Calculated properties

* hexagonal K2Au in P6/mmm, hexagonal: AM05 (remark: without LO-TO splitting) maximum zone-center phonon frequency (no LO-TO splitting) 156 cm⁻¹
* tetragonal CoNi4 in I4/m, tetragonal: MEAM (force field) (remark: without LO-TO splitting) maximum zone-center phonon frequency (no LO-TO splitting) 307 cm⁻¹
* tetragonal ZnTiN2 in I-42d, tetragonal: GGA-PBEsol (remark: without LO-TO splitting) maximum zone-center phonon frequency (no LO-TO splitting) 759 cm⁻¹
* tetragonal Sc3Ni2Cd in P4/mmm, tetragonal: HSEsol (remark: without LO-TO splitting) maximum zone-center phonon frequency (no LO-TO splitting) 290 cm⁻¹
* tetragonal CuGa2Te4 in I-42m, tetragonal, orthorhombic Fmm2 starting geometry: GGA-PBEsol (remark: without LO-TO splitting) maximum zone-center phonon frequency (no LO-TO splitting) 227 cm⁻¹
* monoclinic Co4Ru3Al in Cm, monoclinic: MACE-MPA-0 (machine-learned potential) (remark: without LO-TO splitting) maximum zone-center phonon frequency (no LO-TO splitting) 312 cm⁻¹
* orthorhombic Pd5Ge in Cmme, orthorhombic: GGA-PBEsol (remark: without LO-TO splitting) maximum zone-center phonon frequency (no LO-TO splitting) 241 cm⁻¹
* SiGe3 in P-4m2: r²SCAN (remark: without LO-TO splitting) maximum zone-center phonon frequency (no LO-TO splitting) 403 cm⁻¹
* BaSrPbRuO6 in F-43m: HSE (remark: not the ground state; without LO-TO splitting) maximum zone-center phonon frequency (no LO-TO splitting) 676 cm⁻¹
* orthorhombic Na3PuO4 in Fmmm, orthorhombic, under biaxial strain of +3.6% in the (001) plane: PET-OMat-S (machine-learned potential) (remark: without LO-TO splitting) maximum zone-center phonon frequency (no LO-TO splitting) 589 cm⁻¹
* rhombohedral KNCO in R3m, rhombohedral: HSE (remark: without LO-TO splitting) maximum zone-center phonon frequency (no LO-TO splitting) 2269 cm⁻¹
* rhombohedral Sc3Ti5P8 in R-3m, rhombohedral: PET-OMat-S (machine-learned potential) (remark: without LO-TO splitting) maximum zone-center phonon frequency (no LO-TO splitting) 362 cm⁻¹
* TiTaRu3Al3 in Pmm2: PET-MAD-S 1.6 (machine-learned potential) (remark: without LO-TO splitting) maximum zone-center phonon frequency (no LO-TO splitting) 410 cm⁻¹
* rhombohedral Ni2AgSn4 in R-3m, rhombohedral: PET-OMat-S (machine-learned potential) (remark: without LO-TO splitting) maximum zone-center phonon frequency (no LO-TO splitting) 184 cm⁻¹
* tetragonal FeRu3 in I4/mmm, tetragonal: GGA-PBEsol (remark: not the ground state; without LO-TO splitting) maximum zone-center phonon frequency (no LO-TO splitting) 227 cm⁻¹
* V5C4N in R-3m: GGA-PBEsol (remark: without LO-TO splitting) maximum zone-center phonon frequency (no LO-TO splitting) 728 cm⁻¹